TiC gate on 2.5 nm HfO2 with a 0.7 nm SiO2 interfacial layer, 2 N in the oxygen plane and 4 Ga in the plane of contact by Tsu-Esaki tunnelling with the PBEsol/HSE06 barrier and PBEsol band mass => log₁₀(J_gate) -7.51 A/cm²